First-principles data

formula	space group	case	method	remark	result
Sn3Ge2C9	R3m	-	PBE	-	atomic volume 12.2 A^3/atom
ScYLa$_2$O$_6$	P3m1, No. 156	-	PBE	-	average electron effective mass 1.36 mₑ
ZrCu	Cmcm, No. 63	-1.5% (100) biaxial strain	MS2	-	theoretical band-gap energy 0.00 eV
TiMnO$_2$Br$_2$	Pmm2, No. 25	-	vdW-DF-cx	doubtful: the gap is so narrow that the bands may be inverted	hole eff. mass (directional harmonic avg.) 1.597 mₑ
PtZrSe$_4$	P2/c, No. 13	-	PET-MAD-S 1.6+D3(BJ) (machine-learned potential)	-	atomic volume 23.5 A^3/atom
NbAlLu$_4$O$_{10}$	Cc, No. 9	-	HSE06	-	theoretical direct gap E$_g$,dir 5.121 eV
LaCu2Ge2	I4/mmm	-	r2SCAN	-	atomic volume 18.1 A^3/atom
Hg$_4$SeTe$_3$	R3m, No. 160	-0.5% strain applied along the [0001] axis	HSE06	-	theoretical band-gap energy 0.00 eV